DFT results

[LDA] palladium(II) bromide (R-3m), two-dimensional (2D) nanosheet, number of layers: 3: electronic density of states near the Fermi level (within about 0.2 eV) = 1.722 states/eV per atom